Q: What does DFT (r2SCAN) give for Fe2Zn (Cmcm)?
A: The mean atoms-in-molecules (AIM) basin volume for Fe is 12.1 Å³ and the mean atoms-in-molecules (AIM) basin volume for Zn is 12.2 Å³.